Calculated properties

Nitrogen in an interstitial position (N$_{i}$) in hafnium(IV) oxide (space group Pca2$_{1}$, #29) (growth conditions most conducive to defect formation) was studied in r²SCAN with HSE06 band edges (remark: further charges may be stable), where its formation energy with Fermi level at valence band top (charge +3) equals 1.09 eV, its formation energy with Fermi level at valence band top (charge +2) equals 2.27 eV, its formation energy with Fermi level at valence band top (charge +1) equals 3.55 eV, its formation energy with Fermi level at valence band top (charge 0) equals 5.55 eV, its formation energy with Fermi level at valence band top (charge -1) equals 8.33 eV and its formation energy with Fermi level at valence band top (charge -2) equals 12.42 eV. A substitutional nitrogen impurity at the oxygen site (N$_{O}$) in O$_{12}$P$_{4}$RbTm (space group P2$_{1}$/c, #14) (4e (0.27, 0.05, 0.6), under optimal growth conditions for forming this defect) was studied in r²SCAN with HSE06 band edges (remark: further charges may be stable), where its formation energy with Fermi level at valence band top (charge 0) equals 2.24 eV and its formation energy with Fermi level at valence band top (charge -1) equals 4.86 eV.